[PBE] CaRuO2Se in P4/mmm, at 5 GPa: relative volume variation = -4.644 %
[PBEsol] BaSb2 in P2_1/m, biaxial ε_∥ = -1.5%, (001) plane: cell volume per atom = 33.3 Å^3/atom
[SevenNet-0 (machine-learned potential)] Fe2CoNi in Pmm2: incompressibility = 153 GPa
[r2SCAN] In3Ga2AlSb6 in C222: Voigt–Reuss–Hill shear modulus = 27.21 GPa, E_VRH = 68.76 GPa, VRH Poisson's ratio = 0.264, empirically predicted hardness H_V = 4.108 GPa, longitudinal sound velocity v_l (polycrystalline) = 3.975 km s⁻¹
[PBE] Hf2Ni3Si4 in Cmce, +2% biaxial strain in the (001) plane: N(E) within ~0.4 eV of E_F = 0.423 states/eV per atom, ΔE vs. the undeformed cell = 10.25 meV per atom, average in-plane stress (σ_xx + σ_yy)/2 (tensile > 0) = 5.830 GPa
[PBEsol] ordered Sn0.75Si0.25O2 in Immm, biaxial ε_∥ = +1.5%, (001) plane: lattice parameter a = 6.261 angstrom, b = 6.656 angstrom, c = 6.527 angstrom, density = 6.254 g/cm³, average nearest-neighbor distance ⟨d_NN⟩ = 1.914 angstrom, minimum first-shell distance around O = 1.835 angstrom
[PBE] VCo2Pb in Fm-3m: heat of formation = 0.29 eV/atom
[PET-OMAD-S (machine-learned potential)] beta-yttrium disilicate in C2/m: lowest zone-centre optic mode frequency (negative when imaginary) = 111.0 cm^-1